Computed values

[r2SCAN+rVV10] α-cristobalite SiO2(101) with 4.9 single silanols per nm², etch step (*O)2SiF2 + CH3F(g) → (*O)SiF3 + *OCH3 (CH3F breaking the Si-O back bond; once the site has reacted with 1 HF), 1.63 nm² cell: final-state length of the newly formed Si–F bond = 1.57 Å, final-state length of the newly formed O–C bond = 1.45 Å
[HSE06 on r2SCAN geometries] low-density amorphous InGaZnO4 (5.53 g/cm³), In atom (bonded to 6 O; 3.75 Å from the defect) at interstitial H (charge -1; as H on metal; nearest metals Zn at 1.7 Å, In at 1.9 Å, Zn at 3.0 Å, Ga at 3.3 Å and Ga at 3.5 Å) (remark: such values missed their lab check, which had only other elements; a learned potential made the glass; usually not the lowest form at this charge): ¹¹⁵In C_Q = 193 MHz